Computed values

O₁₉Rb₈Ta₆ [I4/m] | DFT (r2SCAN) | crystal density 5.38 g/cm^3 | energy above the lowest-energy combination of other phases -11 meV atom⁻¹ | cohesive energy 6.02 eV/atom
Mg₆S₅Se [C2/m] | DFT (r2SCAN) | crystal density 2.95 g/cm^3 | energy above the lowest-energy combination of other phases 9 meV atom⁻¹ | cohesive energy 3.93 eV/atom